Formula & Space group & Case & Method & Result \\
\hline
Co$_2$RuIr & #119 & 193Ir Mössbauer spectrum & r²SCAN & Ir isomer shift δ (vs. Ir metal) 1.03 mm/s \\
NiRu$_2$Ir$_2$ & #15 & 193Ir Mössbauer spectrum & r²SCAN & Ir isomer shift δ (vs. Ir metal) 0.78 mm/s \\
SrLaIr$_4$ & #216 & 193Ir Mössbauer spectrum & r²SCAN & Ir isomer shift δ (vs. Ir metal) 1.15 mm/s \\
V$_2$Ni$_6$Ir & #12 & 193Ir Mössbauer spectrum & r²SCAN & Ir isomer shift δ (vs. Ir metal) 1.58 mm/s \\
Ti$_3$Ta$_3$Ir$_2$ & #155 & 193Ir Mössbauer spectrum & r²SCAN & Ir isomer shift δ (vs. Ir metal) 1.77 mm/s \\
La$_4$IrSi$_3$ & #25 & 193Ir Mössbauer spectrum & r²SCAN & Ir isomer shift δ (vs. Ir metal) 1.56 mm/s \\
MgHfRhIr & #216 & 193Ir Mössbauer spectrum & r²SCAN & Ir isomer shift δ (vs. Ir metal) 0.72 mm/s; electric quadrupole splitting at the iridium nucleus 0.00 mm/s \\
Nb$_4$Ru$_5$Ir & #2 & 193Ir Mössbauer spectrum & r²SCAN & Ir isomer shift δ (vs. Ir metal) 1.34 mm/s \\
IrWO$_6$ & #14 & 193Ir Mössbauer spectrum & r²SCAN & Ir isomer shift δ (vs. Ir metal) 0.78 mm/s \\
DyIrSi & #62 & 193Ir Mössbauer spectrum & r²SCAN & Ir isomer shift δ (vs. Ir metal) 0.41 mm/s \\
ZrTaMn$_2$Ir$_2$Al$_2$ & #115 & 193Ir Mössbauer spectrum & r²SCAN & Ir isomer shift δ (vs. Ir metal) 0.95 mm/s \\
La2IrAu3Ge4 & P4mm & 193Ir Mössbauer spectrum & r²SCAN & Ir isomer shift δ (vs. Ir metal) 0.21 mm/s \\
Hf2IrCu & P21/m & 193Ir Mössbauer spectrum & r²SCAN & Ir isomer shift δ (vs. Ir metal) 2.32 mm/s \\
TaMnRuIr & #216 & 193Ir Mössbauer spectrum & r²SCAN & Ir isomer shift δ (vs. Ir metal) 0.78 mm/s; electric quadrupole splitting at the iridium nucleus 0.00 mm/s \\
MnCoIrGa & #216 & 193Ir Mössbauer spectrum & r²SCAN & Ir isomer shift δ (vs. Ir metal) 0.29 mm/s \\
Y3RhIr2Zn2Sn & Amm2 & 193Ir Mössbauer spectrum & r²SCAN & Ir isomer shift δ (vs. Ir metal) 1.73 mm/s \\
RuIrCuSi & F-43m & 193Ir Mössbauer spectrum & r²SCAN & Ir isomer shift δ (vs. Ir metal) -0.62 mm/s; electric quadrupole splitting at the iridium nucleus 0.00 mm/s \\
Zr$_6$IrAu & #139 & 193Ir Mössbauer spectrum & r²SCAN & Ir isomer shift δ (vs. Ir metal) 1.90 mm/s \\
BaIrSnGe$_2$ & #107 & 193Ir Mössbauer spectrum & r²SCAN & Ir isomer shift δ (vs. Ir metal) -0.16 mm/s \\
Sr$_3$Ir$_4$Si$_4$ & #217 & 193Ir Mössbauer spectrum & r²SCAN & Ir isomer shift δ (vs. Ir metal) 0.32 mm/s \\
Ni$_2$Rh$_3$Ir & #123 & 193Ir Mössbauer spectrum & r²SCAN & Ir isomer shift δ (vs. Ir metal) 0.67 mm/s \\
LaHfIr$_2$Al & #119 & 193Ir Mössbauer spectrum & r²SCAN & Ir isomer shift δ (vs. Ir metal) 2.08 mm/s \\
IrPdSb$_6$ & #12 & 193Ir Mössbauer spectrum & r2SCAN+rVV10 & Ir isomer shift δ (vs. Ir metal) -0.40 mm/s \\
Ca$_2$La$_3$Ir$_2$ & #12 & 193Ir Mössbauer spectrum & r²SCAN & Ir isomer shift δ (vs. Ir metal) 2.81 mm/s \\
Nb14WIr & Cmmm & 193Ir Mössbauer spectrum & r²SCAN & Ir isomer shift δ (vs. Ir metal) 1.45 mm/s \\
IrAsTe$_4$ & #10 & 193Ir Mössbauer spectrum & r2SCAN+rVV10 & Ir isomer shift δ (vs. Ir metal) -0.63 mm/s \\
Y8IrAu2 & C2/m & 193Ir Mössbauer spectrum & r²SCAN & Ir isomer shift δ (vs. Ir metal) 2.17 mm/s \\
Mg6IrBi2 intermetallic & P-62m, no. 189 & 193Ir Mössbauer spectroscopy & r²SCAN & Ir isomer shift δ (vs. Ir metal) 0.74 mm/s \\
Sr2IrAl & R3m & 193Ir Mössbauer spectrum & r2SCAN+rVV10 & Ir isomer shift δ (vs. Ir metal) 1.66 mm/s \\
BaIr$_2$Zn$_5$ & #71 & 193Ir Mössbauer spectrum & r²SCAN & Ir isomer shift δ (vs. Ir metal) 0.71 mm/s \\
SrIrPdGaSn & #129 & 193Ir Mössbauer spectrum & r²SCAN & Ir isomer shift δ (vs. Ir metal) 0.60 mm/s \\
Ba$_2$IrSbN & #123 & 193Ir Mössbauer spectrum & r2SCAN+rVV10 & Ir isomer shift δ (vs. Ir metal) 2.05 mm/s \\